{"formula": "orthorhombic YF3", "sg": "Pnma", "case": "interstitial Se", "xc": "the study of a defect (r2SCAN, against HSE06's band edges)", "defect formation energy for a midgap Fermi level, minimized over the allowed atomic chemical potentials [eV]": 6.03, "interstitial E_f at EF = Eg/2 (elemental chemical potential) [eV]": 6.03}
{"formula": "CuSn2Sb3", "sg": "Cc, no. 9", "xc": "r2SCAN+rVV10, for its lowest face", "γs [J m⁻²]": 0.61, "work function [eV]": 4.81}